Computed values

## In4Al2B2Sb7As (Amm2)
HSE06 results
remark: doubtful: it includes the strain energy of another functional's geometry
ΔH_mix relative to In₂AlBSb₄ (Pmm2) and In₂AlBAs₄ (Pmm2): -7.334 meV atom⁻¹